First-principles data

At the DFT (r2SCAN) level, the Ti-H pair (Ti on Al's site and interstitial H) in CuAl2 (I4/mcm) (θ phase structure, 96-site supercell, 1.83 Å apart, sharing 3 host neighbours, H beside 3 Al) shows a shortest hydrogen-aluminum distance of 1.88 Å.